Q: What does r²SCANh give for calcium ferrite-type CaAl2O4 (Pnma) (+3% biaxial strain in the (001) plane)?
A: The computed minimum direct band gap is 6.644 eV.

Q: What does MACE-MPA-0 (machine-learned potential) give for the magnesium lanthanum aluminum oxide MgLaAlO4 (#39)?
A: The softest optical mode frequency at q = 0 (negative if unstable) is -90.76 cm^-1.